DFT results

a free-standing (100) film of 6 cation layers cut from antipolar orthorhombic (Pbca) Hf0.5Zr0.5O2, indexed on a 10.0 × 5.2 × 5.1 Å cell, Hf and Zr in alternate planes, bare / r²SCAN on r²SCAN+rVV10 geometries (remark: not checked against measurements) / surface energy σ (mean of both faces) 2.0 J/m^2 / energy measured from that of the bulk P21/c monoclinic structure 588.6 meV per cation / total energy of the corresponding bulk phase relative to the bulk m-phase (P21/c) 40.9 meV per cation / size of the vacuum-level shift from one face to the other 0.00 eV
unsupported 8-cation-layer (110) slab cleaved from ferroelectric o-HfO₂ (Pca21), polar c axis, coverage of 1 H₂O per 36 Å² on each face / PBEsol on r²SCAN+rVV10 geometries (remark: the same calculation in r2SCAN+rVV10 missed its lab check) / surface energy σ (mean of both faces, relative to the crystal and free H2O at 0 K) 0.8 J/m^2 / ΔE per adsorbed H₂O with respect to the clean film (negative when adsorption is favored) -2.111 eV
isolated slab with 5 metal-atom layers built from bulk non-polar Pbcn ZrO₂ in the (011) orientation, clean slab, indexed to a 5.0 × 5.6 × 5.2 Å bulk cell / PBEsol on r²SCAN+rVV10 geometries (remark: not checked against measurements; the Pbcn crystal isn't quite a minimum; it may have no barrier to the lower form; only metastable) / surface energy σ (mean of both faces) 1.6 J/m^2 / energy measured from that of the bulk P21/c monoclinic structure 924.8 meV per cation / size of the vacuum-level shift from one face to the other 0.00 eV